compound & symmetry & case & functional & remark & result \\
\hline
Pt_5 cluster on the clean W-terminated WC(0001) surface & - & unreacted with the surface & r2SCAN+rVV10 & this method missed its lab check; a larger cell may hold a lower, longer shape & energy of the heaped or upright form less the flat-lying form 1.82 eV \\
bixbyite indium sesquioxide & No. 206 & O self-interstitial, M_tot = 0 μ_B at q = +2, M_tot = 1 μ_B at q = +1, metastable state at q = +2 & DD-r2SCAN & - & (+2/+1) level relative to the valence band maximum 0.89 eV; (+2/+1) level's depth below the conduction band minimum 2.63 eV \\
the product complex of the gas-phase protolysis Ni(CH2CHCH2)Cp + HI → NiCpI + CH3CHCH2 & - & singlet & r2SCAN-D4//ωB97X-D3(BJ) & not checked against measurements & H − H(separated reactants) at 298 K -125.1 kJ/mol \\
α-cristobalite SiO2(101) surface with 4.9 single silanol groups per nm² & - & ordered monolayer of the silanetriol C11H26O3Si (O-H* + R-Si(OH)3 → O-Si(OH)2R* + H2O, R = undecyl), packing density 4.9 molecules/nm², 2 per supercell & optB88-vdW on rev-vdW-DF2 geometries & not checked against measurements; the silanes aren't cross-linked & reaction energy per molecule relative to the uncoated surface and gas-phase molecules (negative = favorable) -1.97 eV \\
bare anatase TiO2(101) & - & surface Ti atom (bonded to 5 O, and to Cl of the adsorbate; 0.5 Å below the adsorbate-free surface's top heavy atom; one of 3 alike) beside the adsorbed product of the step HfCl3* → HfCl2* + Cl* (earlier: HfCl4 dissociates at its bond to Cl), coverage 0.86 per nm² & r2SCAN ΔSCF on r2SCAN+rVV10 geometries & its lab check passed, but had no case like this; the product may have lower forms; less sure for a transition metal in a compound & Ti 2p3/2 binding energy shift relative to the substrate peak -0.27 eV; initial-state part of BE(Ti 2p3/2) − BE(substrate Ti 2p3/2) -0.32 eV; final-state contribution to the Ti 2p3/2 core-level shift relative to the substrate peak 0.05 eV \\
GaMe3 adsorbed on bare NiSi(010), in the setting Pnma, whose b is the shortest axis & - & intact molecule, surface coverage 0.89 nm^-2 & rev-vdW-DF2 & may include a relaxation of the slab itself; the thin slab distorts; the surface is metastable, as it has a lower form; at best metastable, as a reacted form is lower in r2SCAN+rVV10 & shortest Ga(adsorbate)-Ni(surface) bond length 2.52 Å \\
bare Ru(0001) versus amorphous Si2N2O with 1.7 NH2, 3.4 OH and 3.4 NH per nm² & - & initial uptake of bis(ethylcyclopentadienyl)ruthenium after the inhibitor aniline (100 Pa; a full layer wherever it stays), under 10 Pa of precursor & transition-state theory on optB88-vdW//r2SCAN+rVV10 (no better than guessing on published processes) & r2SCAN+rVV10 missed its lab check on sticking probabilities; first steps on ideal surfaces, not a film's selectivity; one patch of a glass that a learned potential made; the slab has a lower form; this approach missed its lab check on selectivity; uptake on Ru(0001) may be too high; uptake on Si2N2O may be too high & base-10 logarithm of the uptake rate on Ru(0001) relative to Si2N2O at 150 °C 20.8; base-10 logarithm of the uptake rate on Ru(0001) relative to Si2N2O at 250 °C 16.7; base-10 logarithm of the uptake rate on Ru(0001) relative to Si2N2O at 350 °C 13.9 \\
t-phase ZrO2 (P42/nmc) with 6.25% Gd (cation-site basis) and 1.56% compensating O vacancies (O-site basis) & - & epitaxially strained to the (111) plane of the polar phase at 0% biaxial strain, in its own lowest-energy orientation, single Zr30Gd2O63 SQS & r2SCAN+rVV10 & - & V per cation 33.93 Å³; mean biaxial stress (tension positive) 0.6 GPa \\
Pd2Si (dipalladium silicide) & No. 189 & - & r2SCAN+rVV10//rev-vdW-DF2 & not checked against measurements; counts from a falsely ferromagnetic state of an element & temperature-dependent free energy of formation evaluated at 200 °C in the harmonic approximation -0.709 eV atom⁻¹; temperature-dependent free energy of formation evaluated at 300 °C in the harmonic approximation -0.713 eV atom⁻¹; temperature-dependent free energy of formation evaluated at 400 °C in the harmonic approximation -0.716 eV atom⁻¹ \\
two-dimensional SnTe monolayer with the SnS-type lattice & - & +2% uniaxial armchair strain, no in-plane Poisson relaxation, optimization started from the polar phase & r2SCAN+rVV10 & not checked against measurements & armchair-direction 2D stress (positive in tension) 0.38 N/m; in-plane 2D stress along zigzag (negative if compressive) 0.33 N/m \\
[ZnI(H2O)5]⁺ in aqueous solution & - & octahedral, spin multiplicity 1 & B3LYP-D4/C-PCM with no outer waters & - & highest harmonic vibrational frequency 3832 cm^-1 \\
wurtzite ZnO & P63mc & vacancy of O next to interstitial H, net spin 0 μB at charge +3 and 1 μB at charge +2, in a metastable form at charge +3 & HISS & one charge is never the lowest (negative U); the pair isn't bound at some charges; from an extrapolated curve; such values missed their lab check & reorganization energy in charge state +2, from the optimized geometry of charge state +3 1.19 eV \\
the aqueous cleavage of the Si-N bond of Si(NHSiH3)2F-NHSiH3 (a cluster model of silicon nitride) by H2PO4⁻ & - & 3 further explicit waters, etchant at 1 mol/L, associative path & LC-ωPBE-D3(BJ)/SMD//B3LYP-D4 & this method missed its lab check & G(reactant complex) − G(separated reactants) at 25 °C 17.1 kJ/mol; G(TS1) − G(separated reactants) for Si–O formation at 25 °C 37.2 kJ/mol; ΔG of the first intermediate (adduct) vs. separated reactants at 25 °C 17.0 kJ/mol; free energy of the hydrogen-transfer transition state TS2 with respect to the isolated reactants at 25 °C 26.0 kJ/mol; G(INT2, adduct) − G(separated reactants) at 25 °C -1.6 kJ/mol; relative Gibbs energy of TS3 (Si-N scission, 25 °C, separated reactants = 0) 3.6 kJ/mol \\
amorphous phase of In-Ga-Zn-O with 2:3:1 cation stoichiometry & - & Ga atom (bonded to 4 O; 3.63 Å from the defect) at an O vacancy holding one H (charge -1; as H on metal; the missing O was bonded to 1 In and 2 Ga; nearest metals Ga at 1.6 Å, Ga at 2.2 Å, In at 2.5 Å, Ga at 2.7 Å and Ga at 3.5 Å) & LAK on r2SCAN geometries & such values missed their lab check; a learned potential made the glass; it may ionize in a larger cell; metals trap two of the electrons, and in HSE06 such forms are almost never as stable as charge +1 & C_Q(⁷¹Ga) 22.5 MHz \\
gaseous SeO2 & - & name: selenium dioxide & ωB97M-V without VV10//ωB97X-D3(BJ) & - & permanent electric dipole moment 2.99 D \\
the gas-phase dissociation Ir(OH)3 → Ir(OH)2 + OH & - & - & ωB97M-V//ωB97X-D3(BJ) & not checked against measurements; a ground state's spin is unsure; spin-contaminated & bond dissociation energy (BDE) at 0 K 3.15 eV \\